Simulation summary

formula  case  functional  remark  result
anatase TiO2 with 1 La for Ti and 1 P for Ti in 8 formula units  lowest arrangement found, stress-free, space group P1  HSE06 on r2SCAN+rVV10 geometries  not checked against measurements; the anatase cell is probably only metastable; the anatase cell is partly reconstructed  theoretical E$_{gap}$ 3.9 eV
an SnS-type monolayer of SnTe  at +4% biaxial strain, relaxed from a polar start  DFT-LDA  not checked against measurements  theoretical E$_{gap}$ 0.8 eV
rutile-type TiO$_{2}$  (101) epilayer at 50% of the lattice-matching strain for SnO$_{2}$, SG P1  HSE06 on r2SCAN+rVV10 geometries  not checked against measurements; its symmetry isn't settled  theoretical E$_{gap}$ 3.5 eV
Y-doped tetragonal (P42/nmc) Hf$_{0.5}$Zr$_{0.5}$O$_{2}$ with Y on 12.5% of cation sites and compensating vacancies on 3.12% of O sites  Hf$_{14}$Zr$_{14}$Y$_{4}$O$_{62}$ SQS supercell, one configuration, matched to the polar phase's (111) plane at +2% biaxial strain, own lowest-energy orientation  DFT-LDA  not checked against measurements; the tetragonal cell is distorted, and is tetragonal only on average  theoretical E$_{gap}$ (counting any defect levels) 3.8 eV
ZrO$_{2}$:Sn (Pca2₁, Sn on 12.5% of cation sites)  zero stress, single Zr$_{28}$Sn$_{4}$O$_{64}$ SQS, homogeneous polarization switching via the tetragonal phase  HSE06 on r2SCAN+rVV10 geometries  -  theoretical E$_{gap}$ (at the transition state) 5.4 eV
Ta-substituted CaTiO$_{3}$ perovskite (2 Ta replacing Ti, 1 Ca vacancy, 8-f.u. cell)  most stable arrangement identified, P1 cell fully relaxed at 0 GPa  DD-PBE0 on r2SCAN+rVV10 geometries  not checked against measurements  theoretical E$_{gap}$ 4.0 eV
La-substituted polar orthorhombic Hf$_{0.5}$Zr$_{0.5}$O$_{2}$ with La on 6.25% of cation sites and 1.56% of the O sites vacant to compensate it  Hf$_{15}$Zr$_{15}$La$_{2}$O$_{63}$ SQS supercell, one configuration, matched to the polar phase's (001) plane at +1% biaxial strain, own lowest-energy orientation  HSE06 on r2SCAN+rVV10 geometries  not checked against measurements  theoretical E$_{gap}$ (counting any defect levels) 5.0 eV
ZrO$_{2}$:Si (Pca2₁, Si on 6.25% of cation sites)  (001) film, -1% epitaxial strain, one Zr$_{30}$Si$_{2}$O$_{64}$ SQS supercell  HSE06 on r2SCAN+rVV10 geometries  not checked against measurements  theoretical E$_{gap}$ (counting any defect levels) 5.4 eV
Ga-doped tetragonal (P42/nmc) ZrO$_{2}$ with Ga on 6.25% of cation sites and compensating vacancies on 1.56% of O sites  Zr$_{30}$Ga$_{2}$O$_{63}$ SQS supercell, one configuration, matched to the polar phase's (001) plane at -1% biaxial strain, own lowest-energy orientation  HSE06 on r2SCAN+rVV10 geometries  not checked against measurements  theoretical E$_{gap}$ (counting any defect levels) 5.5 eV
Al-substituted polar orthorhombic ZrO$_{2}$ with Al on 12.5% of cation sites and 3.12% of the O sites vacant to compensate it  fully relaxed, single Zr$_{28}$Al$_{4}$O$_{62}$ SQS  r²SCAN  not checked against measurements; the polar phase is strongly distorted  theoretical E$_{gap}$ (counting any defect levels) 4.3 eV
polar orthorhombic (Pca21) ZrO2  (001) film at -1% biaxial strain, uniform polarization reversal through the tetragonal structure  HSE06 on r2SCAN+rVV10 geometries  -  theoretical E$_{gap}$ (at the transition state) 5.9 eV
HfO$_{2}$ (T phase, P42/nmc symmetry)  lattice-matched to the polar phase's (111) plane under -3% biaxial strain, in its own preferred orientation by energy  r²SCAN  not checked against measurements; the tetragonal cell is distorted, and is tetragonal only on average  theoretical E$_{gap}$ 5.5 eV